DFT results

Within HSE06@PBE, NaZnAs [P4/nmm] is found to have a calculated Eg^dir of 1.234 eV.

A Ge substitutional on Si (Ge_Si) (next to 4 Al, 2 In and 3 Mg) in MgInAl2Si2 [Pmn2_1] (1 in 8) was studied in BLYP, where its DOS within ~0.4 eV of EF equals 0.325 states/eV per atom.